Within ωB97M-V//ωB97X-D3(BJ), the gas-phase dissociation Rh(EtCp)(cod)⁺ → Rh(cod) + EtCp⁺ (cod: 1,5-cyclooctadiene) (remark: not checked against measurements; a ground state's spin is unsure) is found to have a D(0 K) of 5.51 eV.

Within optB88-vdW//rev-vdW-DF2, the dissociation of adsorbed CH2C into adsorbed CHC and H on Cu(111) (remark: not checked against measurements) is found to have an energy change of the surface reaction, each species adsorbed on its own of 0.42 eV.

The complex formed by a substitutional B impurity at the Ge site and a Si monovacancy in zinc blende Si0.5Ge0.5 (F-43m, #216) (an ordered alloy, charge -1, spin 1, about C3v symmetry, nucleus: Si with 4 Ge at 2.40 to 2.41 Å, 6.2 Å from the atom with the most spin, mean of 6 alike) was studied in PBEsol on HSE06 geometries (remark: the ground state is unsure; the isotropic part lacks core polarization), where its ²⁹Si isotropic hyperfine coupling constant equals -5.48 MHz and its b(²⁹Si) (A∥ = a + 2b) equals -1.14 MHz.

the reaction CH3C(O)O* + O* → CH2C(O)O* + OH* on Ir(111) was studied in optB88-vdW//rev-vdW-DF2 (remark: the same calculation in rev-vdW-DF2 missed its lab check), where its Ea relative to separately adsorbed reactants equals 1.76 eV.

orthorhombic (oIII, Pca2_1) HfO2 with 3.12% of its oxygen sites left vacant without charge compensation ((111) film at -2% biaxial strain, Hf32O62 cell, uniform polarization reversal with oxygen crossing the cation planes, through Pbcm) was studied in r2SCAN+rVV10 (remark: this method missed its lab check; real films switch at far lower fields), where its forward-switching intrinsic Ec, from the steepest gradient of the energy–polarization path equals 15.0 MV/cm and its intrinsic Ec from the steepest slope of the path (backward) equals 15.0 MV/cm.

Cu_5 cluster on α-cristobalite SiO2(101) functionalized with Cl at 4.9 per nm² (prior to any reaction with the substrate) was studied in r2SCAN+rVV10 (remark: this method missed its lab check; the flat form isn't level), where its energy of the heaped or upright form less the flat-lying form equals -0.41 eV.

Within scalar-relativistic Hartree-Fock, an isolated pair of neutral Ga and In atoms (lowest electronic state found, relative to the separate atoms) (remark: not checked against measurements) is found to have a V(r = 2.2 Å) of 0.716 eV and a V(r = 2.4 Å) of 0.019 eV.

the aqueous reaction HF + SiH2(OSiH3)2 → SiH2F(OSiH3) + SiH3(OH) (undissociated molecules at 1 mol/L in pure water, no explicit solvent) was studied in DLPNO-CCSD(T)/CBS//B3LYP-D4 plus ωB97M-V/SMD solvation (remark: checked against only a few measurements; the continuum hydrates HF too weakly), where its Gibbs free energy of reaction at 25 °C equals -25.1 kJ mol⁻¹.

the dissociation of adsorbed CH3CH into adsorbed CH3C and H on Mo(321) was studied in r2SCAN+rVV10//rev-vdW-DF2 (remark: the same calculation in rev-vdW-DF2 missed its lab check), where its intrinsic activation energy of the surface step, from the adsorbed reactant equals 0.31 eV.

Within r2SCAN+rVV10, w-GaN with 18.8% Hf and 6.25% compensating vacancies on the cation sublattice (fully relaxed Ga36Hf9N48 supercell, one special quasi-random structure) (remark: not checked against measurements) is found to have a longitudinal bulk acoustic wave velocity along the c axis, open circuit of 5.73 km s⁻¹.

Within r2SCAN+rVV10, polar o-Hf0.5Zr0.5O2 with 12.5% of the cations replaced by Lu and 3.12% of the O sites left vacant as compensation (fully relaxed Hf14Zr14Lu4O62 supercell, one special quasi-random structure) is found to have an average Z*_Born(Lu) of 3.87 e, an average Z*_Born(Hf) of 5.16 e, an average Z*_Born(Zr) of 5.28 e and an average Z*_Born(O) of -2.61 e.

Within r²SCAN, P at the Ru(0001)/β-Si3N4(0001) coincidence interface (solute on an Ru site 1.1 Å from the interface, one per 1.58 nm², 25:3 cell match, 30° rotation, Si3N4 strain 2.6% and 2.6%) (remark: not checked against measurements; an idealized interface, with no sites tried inside the Si3N4) is found to have a solute binding energy relative to a substitutional site in bulk Ru, negative if bound of -0.51 eV.

an isolated Na⁰–Pb⁰ atom pair (lowest state found, head-on (180° c.m. scattering), c.m. energies) was studied in scalar-relativistic PBE0 (remark: not checked against measurements; lacks spin-orbit coupling, which matters here), where its distance of closest approach at 1 eV equals 2.105 Å, its distance of closest approach at 3 eV equals 1.915 Å, its distance of closest approach at 10 eV equals 1.618 Å, its distance of closest approach at 30 eV equals 1.329 Å and its distance of closest approach at 100 eV equals 1.042 Å.

the WC-type WC (33-62) twin boundary was studied in GGA-PBEsol (remark: not checked against measurements), where its grain-boundary energy, γGB equals 4.129 J m-2.

The complex formed by a substitutional C impurity at the O site and a substitutional Si impurity at the Hf site in hafnium oxide (Pca2_1, #29) (most stable geometry for each charge state) was studied in HSE (remark: its two charges lie on unlike sites or axes; not checked against measurements), where its (+/2+) CTL above the VBM equals 3.22 eV, its dε(+2/+1)/dP, referenced to the VBM equals -11 meV/GPa and its d(EC − ET)/dp, +2/+1 level equals 20 meV/GPa.

Within a mean-field microkinetic model on r2SCAN+rVV10//rev-vdW-DF2 (worse than guessing on published processes), thermal ALD of WSi2 on Si-terminated tetragonal WSi2(112) using WCl6 and then Si2H6 (doses: 10 Pa for 2 s then 100 Pa for 10 s, with 5 s purges) (remark: this model missed its lab check; some by-products' volatility is assumed; saturation is unsure, as dense layers rebuild the surface; self-limited growth; the amount may depend on the film's assumed reach) is found to have a net growth per cycle (GPC) of Si at 400 °C of 0.43 atoms/nm² and a net growth per cycle (GPC) of W at 400 °C of 0.22 atoms/nm².

gaseous BEt2 (name: diethylboron) was studied in ωB97M-V without VV10//ωB97X-D3(BJ) (remark: not checked against measurements), where its isotropic static electronic polarizability equals 10.9 Å3.

Within DD-PBE0, Cl occupying the oxygen site in amorphous 2:3:1 In-Ga-Zn oxide (O position with first-shell Ga at 1.85, 2.02 Å and In at 2.09 Å in the undefected host, EF at the CB minimum, (1/2)Cl2 and (1/2)O2 as energy references) (remark: a learned potential made the glass; not checked against measurements; one site in one model) is found to have a defect formation energy E^f[X^q] for q = +1 of 1.77 eV and a defect formation energy E^f[X^q] for q = -1 of 3.41 eV.

Within PBEsol ΔSCF on r2SCAN+rVV10 geometries, an O atom (in Cl3MoO; bonded to Mo, and to Ru of the surface) of the adsorbed product of the step MoOCl4 → MoOCl3* + Cl* on bare Ru(0001) (coverage 0.99 per nm²) (remark: not checked against measurements; the product may have lower forms) is found to have an O 1s binding energy shift relative to O bonded to Mo in gas-phase MoOCl4 (work function of the adsorbate-free surface added) of -3.78 eV.

Within one-shot HSE06 on r2SCAN+rVV10 orbitals and geometries, a free-standing (10-10) film of 6 cation layers cut from wurtzite (P63mc) GaN (2×1 cell, with 2 NH3 taken up on each face per 33 Å² cell) (remark: this method missed its lab check; sensitive to the arrangement of H; the k-mesh can miss a band edge) is found to have an IE from the bulk valence band edge (two-face mean) of 5.88 eV.

The reaction Ru(EtCp)2 → C14H17Ru* + H* (by C-H scission, with the H going to the surface's N; Ru(EtCp)2 = bis(ethylcyclopentadienyl)ruthenium) on clean TiN(100) surface (slab cell with a surface area of 1.16 nm²) was studied in r2SCAN+rVV10 (remark: this method missed its lab check on barriers; crowded by its periodic images; its electronic state is in doubt), where its reaction barrier from the adsorbed state equals 0.98 eV.

the breakup of the free MgF(OH)⁻ ion into separated MgF and OH⁻ fragments was studied in ωB97M-V//ωB97X-D3(BJ) (remark: not checked against measurements), where its D(0 K) equals 3.34 eV.

Within DD-PBE0 on r2SCAN geometries, an extra Ga atom in porous organosilicate glass (SiCOH) with two methyl groups to three Si (q = +2, midgap Fermi level, mean over the most stable site in each supercell) (remark: not checked against measurements; the glass is a bond-switching model) is found to have an E_sol (ref. free Ga atom) of 0.77 eV.

a 5-layer stack of BN in Ab Ca Ab Bc Cb stacking (stacking notation starts at the bottom, capitals mark anions) was studied in HSE06-D3(BJ) on r2SCAN+rVV10 geometries (remark: not checked against measurements), where its out-of-plane potential difference (top minus bottom, in vacuum) equals 122.1 mV and its 2D electric polarization along the upward surface normal equals 1.081 pC/m.

Within r2SCAN+rVV10, wurtzite ZnO alloyed with Mg at 33.3% of the cation sites (single-domain (0001) epitaxial film, 0% biaxial strain, alloy modeled by one Zn32Mg16O48 SQS) (remark: not checked against measurements) is found to have a piezoelectric modulus e33 of 1.45 C/m², a piezoelectric modulus e31 of -0.66 C/m², a piezoelectric modulus e15 of -0.49 C/m² and an effective piezoelectric stress coefficient e31,f of a clamped film of -1.46 C/m².

Within PBE0-D3(BJ)/SMD//B3LYP-D4, the aqueous cleavage of the Si-O bond of Si(CH3)2(OSi(CH3)3)-OSi(CH3)3 by acid hydrolysis with H3O⁺ (3 more waters included explicitly, 1 mol dm⁻³ etchant, proceeds directly with no adduct) (remark: this method missed its lab check; the vibrations don't confirm a saddle; probably too high, as the hydronium must stay beside the bond) is found to have a Gibbs energy of activation at 25 °C taken as the largest increase from the reactants or any preceding minimum of 91.5 kJ mol⁻¹ and a log10 of the pseudo-first-order Eyring rate constant per bond in s⁻¹ at 25 °C and 1 mol/L etchant of -3.2.

SiClI_ads → SiI_ads + Cl_ads on silicon-terminated TaSi2(10-12) was studied in harmonic transition-state theory on RPBE//rev-vdW-DF2, where its log10 of the forward rate constant in s⁻¹ at 200 °C equals 8.2, its log10 of the forward rate constant in s⁻¹ at 300 °C equals 9.0, its log10 of the forward rate constant in s⁻¹ at 400 °C equals 9.5 and its log10 of the backward rate constant in site⁻¹ s⁻¹ at 300 °C and unit coverages equals 3.7.

Within LAK on r2SCAN geometries, a Ga atom (bonded to 4 O; 3.00 Å from the defect) at interstitial H (charge +1; as a hydroxyl; nearest metals In at 2.6 Å, Zn at 2.7 Å, In at 2.8 Å, Ga at 3.0 Å and In at 3.1 Å) in underdense amorphous InGaZnO4 of density 5.53 g/cm³ (remark: such values missed their lab check; a learned potential made the glass) is found to have a ⁷¹Ga quadrupole coupling C_Q (eQV_zz/h) of -13.6 MHz.

the aqueous cleavage of the Si-N bond of SiH(NH2)2-NHSiH3 (a cluster model of hydrogen-rich nitride or polysilazane) by OH⁻ (3 further explicit waters, etchant at 1 mol/L, associative path) was studied in LC-ωPBE-D3(BJ)/SMD//B3LYP-D4 (remark: this method missed its lab check; the change with temperature is unreliable; ωB97M-V's Si-N barriers are far below those from measured etch rates), where its log10 of the pseudo-first-order Eyring rate constant per bond in s⁻¹ at 80 °C and 1 mol/L etchant equals 2.3.

A substitutional F impurity at the C site in 4H-silicon carbide (4H host, defect with charge 0 and Cs point-group symmetry) was studied in HSE06 at r2SCAN's lattice, where its d(F–Si) at the defect equals 1.652 Å.

The reaction Zn* + F* + HI(g) → ZnI* + HF(g) at a top Zn atom (originally bonded to 5 F) on ZnF2 surface with (110) orientation (A = 1.65 nm² per surface cell) was studied in HSE06-D3(BJ)//r2SCAN+rVV10 (remark: not checked against measurements), where its ligand-uptake reaction energy equals -0.62 eV.

Within ωB97M-V/SMD//B3LYP-D4, the aqueous cleavage of the Si-O bond of Si(OH)3-OB(OH)3⁻ (a cluster model of borosilicate glass) by water (3 further explicit waters, in pure water, associative path) (remark: this method missed its lab check) is found to have a gas-phase electronic energy term in the Gibbs free energy barrier ΔG‡ at 25 °C of 99.3 kJ mol⁻¹, a continuum solvation contribution to the Gibbs energy of activation at 25 °C of -2.0 kJ mol⁻¹, a zero-point energy contribution to the Gibbs free energy of activation at 25 °C of -3.0 kJ mol⁻¹, a thermal correction to ΔH‡ at 25 °C (ZPE not included) of -9.2 kJ mol⁻¹ and an entropy correction (-TΔS) to the Gibbs activation energy at 25 °C of 20.5 kJ mol⁻¹.